Q: What does DD-PBE0 on HSE06 geometries give for an oxygen monovacancy paired with a fluorine substitutional on oxygen in cubic Y<sub>2</sub>O<sub>3</sub> (space group Ia-3, cubic) (charge state 0, total spin 1/2, approximate point group C1)?
A: The summed spin population Σρ(F) is 0.05 electrons, the summed spin population Σρ(O) is 0.31 electrons and the summed spin population Σρ(Y) is 0.64 electrons.

Task: estimate the DFT-HSE06 result for an yttrium substitutional on hafnium paired with a fluorine substitutional on oxygen in monoclinic HfO<sub>2</sub> (q = -1, S = 1/2, 3-fold coordinated O site with a mean Hf–O distance of 2.08 Å, approximate C1 symmetry).
Answer: summed spin population Σρ(F) 0.01 electrons, summed spin population Σρ(Hf) 0.64 electrons, summed spin population Σρ(O) 0.35 electrons and summed spin population Σρ(Y) 0.00 electrons